DFT results

- (-111) face of monoclinic-phase HfO2 hydroxylated to 2.3 terminal and 2.3 bridging OH nm⁻² with 2.3 coadsorbed H2O nm⁻², surface Hf atom (bonded to 6 O, and to F of the adsorbate; 2.7 Å below the adsorbate-free surface's top heavy atom; one of 2 alike) beside reacted hexafluorobutadiene (split into F (on Hf) and C4F5 (on O)), coverage 0.76 per nm²: r2SCAN on r2SCAN+rVV10 geometries (remark: other products may be lower) Bader charge of Hf (ground state) 2.65 e, Bader charge of Hf (with the core hole, counting its charge) 2.81 e, range of the initial-state Hf 4f7/2 shifts over the like atoms (highest less lowest) 0.17 eV